DFT results

At the HSE06 level, Ni2CoCuIn8 in P422 shows a computed band-gap energy of 0.00 eV.